Simulation summary

the gas-phase dissociation RuEt⁻ → Ru⁻ + C2H5 / ωB97M-V//ωB97X-D3(BJ) (remark: not checked against measurements; spin-contaminated; an atom's spin-orbit lowering may be too small) / dissociation energy at 0 K 1.88 eV
amorphous oxide with a metal composition of In:Ga:Zn = 4:1:1, In atom (bonded to 6 O; 3.97 Å from the defect) at an O vacancy holding one H (charge -1; as H on metal; the missing O was bonded to 1 In and 2 Ga; nearest metals Zn at 1.7 Å, In at 1.8 Å, In at 2.3 Å, In at 2.4 Å and Ga at 3.5 Å) / HSE06 on r2SCAN geometries (remark: such values missed their lab check, which had only other elements; a learned potential made the glass; metals trap two of the electrons, and in HSE06 such forms are almost never as stable as charge +1) / quadrupole coupling C_Q of ¹¹⁵In -190 MHz
trigonal yttrium oxyfluoride, Sb_Y defect / r2SCAN with HSE06 band edges / zero phonon line (electron capture at charge +2) 4.15 eV / relaxation energy (electron capture at charge +2) 2.17 eV / mean phonon energy (electron capture at charge +2) 59 meV / lower bound on the Huang Rhys factor (electron capture at charge +2) 37.0 / classical barrier to nonradiative capture (electron capture at charge +2) 0.45 eV / emission width at 300 K (electron capture at charge +2) 0.93 eV
scission of surface-bound Mo(CH2CHCH2)(CO) into surface-bound Mo(CH2CHCH2) and CO on Mo(111) / optB88-vdW//rev-vdW-DF2 (remark: this method puts whole depositions too far uphill) / reaction energy (each species adsorbed separately) -0.11 eV
gas-phase dissociative electron attachment e⁻ + triaz → (CH3)2CHNN + NiPr⁻, parent molecule: the neutral radical of the 1,3-diisopropyltriazenido ligand / PBE0-D3(BJ)//ωB97X-D3(BJ) (remark: not checked against measurements) / thermochemical threshold energy at 0 K 1.62 eV
Zn/Ti co-doped zinc-blende AlN (4.17% Zn and 4.17% Ti, as fractions of cation sites), zero pressure, one Al44Zn2Ti2N48 SQS / LDA (remark: not checked against measurements) / energy relative to the wurtzite phase 51.7 meV per formula unit
reaction 1/2 [IrCl3]2(g) + 5/4 SiH3Cl(g) → IrSi(s) + 1/4 SiHCl3(g) + 7/2 HCl(g) / ωB97M-V with measured sublimation enthalpies and rev-vdW-DF2's formation energy of the solid (remark: this method missed its lab check) / reaction enthalpy at 298 K -3.63 eV
ZnTe (zinc telluride) (F-43m, No. 216), Fe_Zn defect / r2SCAN+rVV10 with HSE06 band edges (remark: this method missed its lab check) / highest stable charge 1 e / lowest stable charge -1 e
the gas-phase dissociation Ta(OH)2⁻ → Ta(OH)⁻ + OH / ωB97M-V//ωB97X-D3(BJ) (remark: not checked against measurements) / dissociation energy at 0 K 5.79 eV
clean W(110) surface, reaction SiH2(NEt2)2 → SiH2(NEt2)* + NEt2* (SiH2(NEt2)2 = bis(diethylamino)silane), surface cell area 1.13 nm², p = 10 Pa / transition-state theory on r2SCAN+rVV10 (remark: this method missed its lab check on sticking probabilities; crowded by its periodic images; the product can fall back, so it assumes a further step that takes 1 s; with estimated vibrations) / log10 of the net rate per site in s⁻¹, ignoring competing reactions (150 °C) -2.8 / log10 of the net rate per site in s⁻¹, ignoring competing reactions (250 °C) -2.2 / log10 of the net rate per site in s⁻¹, ignoring competing reactions (350 °C) -1.9 / log10 of the net rate per site in s⁻¹, ignoring competing reactions (450 °C) -1.6
beta-dimolybdenum nitride, r²SCAN geometry / r2SCAN + SOC (remark: the lattice has imaginary phonons at 295 K in one or more functionals) / ballistic conductance per area (across the (001) plane) 0.841 ×10¹⁵ S/m² / ballistic conductance per area (across the (100) plane) 0.925 ×10¹⁵ S/m² / ballistic conductance per area (across the (110) plane) 0.918 ×10¹⁵ S/m² / ballistic conductance per area (across the (101) plane) 0.915 ×10¹⁵ S/m² / ballistic conductance per area (across the (111) plane) 0.919 ×10¹⁵ S/m²
layered hexagonal AlN alloyed with Sc (20.8% of the cation sublattice), flat layers imposed, zero pressure, one Al38Sc10N48 SQS / HSE06 on r2SCAN+rVV10 geometries (remark: this method missed its lab check) / calculated band gap (counting any defect levels) 3.34 eV